1. Pb2HgS2Cl2 [C2/m], +1% biaxial strain in the (001) plane: hybrid DFT (HSE06) length of lattice vector a 14.38 Å, lattice constant b 4.318 Å, c lattice constant 9.125 Å, theoretical density 5.487 g/cm^3, ⟨dNN⟩ 2.630 Å, shortest Cl–neighbor distance in the first coordination shell 2.963 Å
2. Ga2Mg5Bi [I4/mmm], +1.6% biaxial strain in the (001) plane: PET-OMAD-S (machine-learned potential) strain energy 1.669 meV/atom, mean in-plane stress (negative in compression) 0.744 GPa
3. Y2SiCrO8 [I-4]: mBJ median energy of optical transitions 5.764 eV
4. AuSn5Sb4 [I4/mmm]: PET-OMat-S (machine-learned potential) enthalpy of formation -0.01 eV per atom
5. Sc5Ru4Ga [P4/mmm]: DFT (r2SCAN) atomic volume 16.9 A^3/atom
6. Hg3AsCl3 [Pm]: DD-RSH-CAM theoretical direct band gap 1.729 eV
7. PbSrPBr [R3m]: DD-r2SCANH theoretical band gap Eg 2.26 eV
8. La2AsBi [P4/mmm]: MS1 theoretical band gap Eg 0.00 eV
9. Hg2SnS2Te [I4/mmm]: EV93 average DOS within approximately ±0.2 eV of the Fermi level 0.249 states/eV per atom
10. ordered Sr0.5Ca0.5O [R-3m], +2% biaxial strain in the (0001) plane: TASK hole effective mass mh* harmonically averaged over directions 0.953 mₑ
11. CSe2 [Pbcn]: HSE06+BSE Eb (lowest direct exciton) 1.937 eV
12. Pr2HfN2S2 [I4/mmm]: DFT (r2SCAN) largest atomic spin magnetic moment 1.862 Bohr magnetons
13. Mn3Co3Ni2 [Immm], +3% biaxial strain in the (100) plane: DFT (PBEsol) length of lattice vector a 2.802 Å, lattice constant b 3.984 Å, c lattice constant 15.87 Å, theoretical density 8.606 g/cm^3, ⟨dNN⟩ 2.417 Å, shortest Mn–neighbor distance in the first coordination shell 2.403 Å
14. HfSi4C4Sn [Cm], -1.5% biaxial strain in the (001) plane: DFT (r2SCAN) length of lattice vector a 10.10 Å, lattice constant b 3.110 Å, c lattice constant 8.683 Å, theoretical density 5.571 g/cm^3, ⟨dNN⟩ 1.924 Å, shortest Si–neighbor distance in the first coordination shell 1.827 Å
15. MgPb3Se4 [P-43m]: WC enthalpy of formation -0.47 eV per atom
16. La2RhPt3Si4 [P-4m2]: DFT (r2SCAN) (remark: doubtful) average DOS within approximately ±0.2 eV of the Fermi level 0.514 states/eV per atom
17. Au2CuSn [P4/mmm]: PET-OMat-S (machine-learned potential) elastic stiffness constant C11 118.2 GPa, elastic stiffness constant C12 82.81 GPa, elastic stiffness constant C13 90.33 GPa, elastic stiffness constant C33 116.8 GPa, elastic stiffness constant C44 5.63 GPa
18. Nb4Ga2GeC [P-3m1]: DFT (PBEsol) atomic volume 15.5 A^3/atom
19. Sr2NiTaO6 [Fm-3m], spins alternating (001) planes: DFT (r2SCAN) average DOS within approximately ±0.4 eV of the Fermi level 0.147 states/eV per atom, largest atomic spin magnetic moment 1.025 Bohr magnetons, total energy relative to the FM-initialised calculation -1.47 meV per Ni atom
20. CoNi2Zn [P4/mmm]: DFT (LDA) average DOS within approximately ±0.2 eV of the Fermi level 0.906 states/eV per atom, average band velocity magnitude at EF 2.952 10⁵ m/s, degree of spin polarisation around EF -56.49 %, largest atomic spin magnetic moment 1.628 Bohr magnetons
21. CaPtSn [P213]: PET-OMat-S (machine-learned potential) wavenumber of the lowest-lying optical phonon at the Brillouin zone centre (negative if imaginary) 32.34 cm⁻¹
22. BeO [P42/mnm], +3% biaxial strain in the (100) plane, other dimensions held: SCAN theoretical direct band gap 7.540 eV [measured: unstrained BeO (P63mc): band gap 10.6 eV]
23. Ag2Cu4Pt [Imm2]: DFT (LDA) average DOS within approximately ±0.2 eV of the Fermi level 0.326 states/eV per atom
24. C4H14I2CoN2O6 [P21/c]: DFT (r2SCAN) enthalpy of formation -0.70 eV per atom
25. RbAg3I6 [Cmmm]: DFT (r2SCAN) average DOS within approximately ±0.2 eV of the Fermi level 0.379 states/eV per atom
26. UTi2 [Fd-3m]: HSEsol average DOS within approximately ±0.2 eV of the Fermi level 1.193 states/eV per atom
27. MnCo5Ga2 [I4/mmm]: DFT (LDA) net spin moment 1.07 μB per atom
28. PuOs2Sn2 [I4/mmm]: PET-OMat-S (machine-learned potential) atomic volume 21.9 A^3/atom
29. K5AuO2Se [P4/mmm]: DFT (PBEsol) wavenumber of the lowest-lying optical phonon at the Brillouin zone centre (negative if imaginary) 56.55 cm⁻¹
30. La2TaNbN4O2 [Pm], on the lattice of Y2TaNbN4O2: hybrid DFT (HSE06) ⟨dNN⟩ 2.028 Å, ⟨dNN⟩ (La site, 8-fold coordination) 2.541 Å
31. ordered Ta0.5Nb0.5C [P-6m2], at 10 GPa: MS0 atomic volume 10.7 A^3/atom
32. BeCd2SSe2 [Cm]: PET-OMat-S+D3(BJ) (machine-learned potential) isotropic shear modulus μ (Hill approximation) 22.34 GPa, polycrystalline Young's modulus (Hill) 59.71 GPa, Voigt-Reuss-Hill Poisson ratio ν_VRH 0.336, polycrystalline P-wave velocity 4.207 km/s, polycrystalline transverse sound velocity 2.089 km/s, θD from elastic constants 245.7 K